Mn3Cr5Fe3Si5 (R3m), -1.5% biaxial strain in the (0001) plane by r2SCAN (remark: doubtful) => total magnetic moment per atom 0.1 μB per atom
Ba<sub>2</sub>CuPt (No. 160), -1.5% biaxial strain in the (0001) plane by HISS => calculated bandgap energy 0.0 eV